Simulation summary

monoclinic Ag<sub>7</sub>Mg(P<sub>2</sub>O<sub>7</sub>)<sub>4</sub> [C2]; DFT (r2SCAN) (remark: the magnetic order is undecided); magnetic moment per atom 0.0 μB/atom